First-principles data

Task: estimate the ωB97M-V/SMD//B3LYP-D4 with no outer waters result for [Cr(HO₂)₂(OH)(H₂O)₃] in aqueous solution (octahedral, quartet, ligand bound by 2 O, protonated at O ×2; ligand, in any protonation state: peroxide).
Answer: lowest Wiberg bond order from Cr to the ligand's O 0.54, highest Wiberg bond order from Cr to the ligand's O 0.56, bond order between chromium and coordinated OH⁻ from Wiberg analysis 0.55, lowest Cr–OH2 Wiberg bond index 0.23 and WBI_max(Cr–OH₂) 0.24